product complex for the gas-phase ligand-exchange reaction ZrF4 + SiH2I2 → ZrF3I + SiH2FI, singlet spin state by ωB97X-D3(BJ) => Zr-F distance (bond that the reaction breaks) 2.41 Å, Zr-F Mayer bond order (bond that the reaction breaks) 0.16, Si-I distance (bond that the reaction breaks) 3.65 Å, Si-I Mayer bond order (bond that the reaction breaks) 0.05, Zr-I distance (bond that the reaction forms) 2.72 Å, Zr-I Mayer bond order (bond that the reaction forms) 0.97